Calculated properties

| Compound | Space group | Method | Result |
|---|---|---|---|
| Ba2ThF8 | #139 | r²SCAN | volume 20.6 Å³ per atom |
| Cs4VCl6 | #128 | r2SCAN+U+rVV10 | electrons per atom (filled shells, Cs 5p) 6.0; band centre from the valence band top (filled shells, Cs 5p) -8.22 eV; electrons per atom (filled shells, V 3d) 3.6; band centre from the valence band top (filled shells, V 3d) -0.77 eV; electrons per atom (filled shells, Cl 3p) 5.7; band centre from the valence band top (filled shells, Cl 3p) -2.99 eV |
| Sr2Ag2BiSb | #187 | r2SCAN+rVV10 | permittivity at 633 nm (ε1) 24; permittivity at 633 nm (ε2) 8.2 |
| Cu6GaAl | #25 | r²SCAN | elastic constant (C44) 38.6 GPa; elastic constant (C55) 54.1 GPa; elastic constant (C66) 54.4 GPa |
| Ba3NiSn2O9 | P-3m1 | r2SCAN+U | formation energy -2.21 eV per atom |
| Y4GeAs3 | #221 | r²SCAN | absorption of a small sphere in water (400 to 700 nm) 15 μm²/μm³; absorption of a small sphere in water (700 to 1350 nm) 11 μm²/μm³ |
| MgGa2TiO6 | #146 | r²SCAN | shear modulus 89.7 GPa; Young's modulus 235 GPa; Poisson ratio 0.31; density 5.15 g/cm³; hydrostatic bulk modulus 204 GPa; universal anisotropy index 0.43 |
| Pd5Au7 | #12 | r²SCAN | states at Fermi level with spin-orbit coupling 0.41 per eV per atom |